{"compound": "MgZnO2", "space_group": "Pmc21", "system": "under uniaxial strain of +1% in the [100] direction", "method": "PET-MAD-S 1.6 (machine-learned potential)", "lowest optical phonon at the zone centre (negative if imaginary) [cm⁻¹]": 100.6}